Calculated properties

[HSE06 ΔSCF on r2SCAN+rVV10 geometries] surface-fluorinated monoclinic HfO₂(001) bearing 7.6 bridging fluorine atoms per square nanometer, C atom (in C3H9Si; bonded to 3 H and Si; C-Si 1.86 Å; one of 2 alike) of reacted SiMe3Cl (split into C3H9Si (on O) and Cl (on Hf)), adsorbate coverage of 0.95 per nm² (remark: its lab check passed, but had no case like this; one of several forms of this termination; the surface is metastable, as it has a lower form; other products may be lower): BE(C 1s) relative to E_vac of the surface prior to adsorption (single-line experimental calibration) = 289.35 eV
[PBEsol ΔSCF on r2SCAN+rVV10 geometries] α-cristobalite SiO2(101) with 4.9 single silanols per nm², C atom (in a molecule with no bond to the surface; bonded to H, 2 C and Co; one of 5 alike) of intact adsorbed CoCp(CO)2, coverage 0.61 per nm² (remark: its lab check passed, but had no case like this): BE(C 1s) relative to E_vac of the surface prior to adsorption (single-line experimental calibration) = 291.03 eV
[HSE06 ΔSCF on r2SCAN+rVV10 geometries] OH/H-terminated Si(100)-(2×1) (one of each per dimer, all OH on the same side of the dimer row), C atom (in C7H6O; bonded to H and 2 C; one of 5 alike) of reacted benzaldehyde (inserted into a surface Si-Si bond), adsorbate coverage of 0.85 per nm² (remark: its lab check passed, but had no case like this; other products may be lower): BE(C 1s) relative to E_vac of the surface prior to adsorption (single-line experimental calibration) = 289.05 eV
[r2SCAN ΔSCF on r2SCAN+rVV10 geometries] a-Al₂O₃ (7.2 OH/nm²), C atom (bonded to 3 H and N; one of 6 alike) of intact adsorbed SiH(NMe2)3, adsorbate coverage of 0.90 per nm² (remark: its lab check passed, but had no case like this; one small patch, and a learned potential made the glass; the surface is metastable, as it has a lower form): BE(C 1s) relative to E_vac of the surface prior to adsorption (single-line experimental calibration) = 291.32 eV
[RPBE ΔSCF on r2SCAN+rVV10 geometries] bare (0001)-oriented ruthenium surface, C atom (in C3H9Si; bonded to 3 H and Si) of reacted SiHMe3 (split into C3H9Si (on Ru) and H (on Ru)), adsorbate coverage of 0.99 per nm² (remark: its lab check passed, but had no case like this; other products may be lower): E_B(C 1s) (E_F = 0, calibrated to one experimental line) = 283.64 eV
[r2SCAN ΔSCF on r2SCAN+rVV10 geometries] bare (110)-oriented molybdenum surface, C atom (in C8H13Pt; bonded to 3 C, and to Mo of the surface) of the adsorbed product of the step Pt(MeCp)Me3 → Pt(MeCp)Me2* + Me*, adsorbate coverage of 0.89 per nm² (remark: its lab check passed, but had no case like this; the product may have lower forms): E_B(C 1s) (E_F = 0, calibrated to one experimental line) = 284.00 eV
[PBEsol ΔSCF on r2SCAN+rVV10 geometries] (0001) surface of β-Si₃N₄ with NH₂ and NH coverages of 6.0 and 6.0 nm⁻², C atom (in C12H30HfN3; bonded to 2 H, N and C; one of 6 alike) of the adsorbed product of the step N-H* + Hf(NEt2)4 → N-Hf(NEt2)3* + HNEt2, adsorbate coverage of 0.67 per nm² (remark: its lab check passed, but had no case like this; the product may have lower forms): BE(C 1s) relative to E_vac of the surface prior to adsorption (single-line experimental calibration) = 289.42 eV
[RPBE ΔSCF on r2SCAN+rVV10 geometries] Ir(111)-(2×2) with 0.25 ML of O in fcc sites, C atom (bonded to O and Mo; one of 4 alike) of intact adsorbed Mo(CO)6, adsorbate coverage of 0.98 per nm² (remark: its lab check passed, but had no case like this; partly dissociated, with a bond stretched by over 18%; at best metastable, as a reacted form is lower; a bond of the surface opens): E_B(C 1s) (E_F = 0, calibrated to one experimental line) = 285.92 eV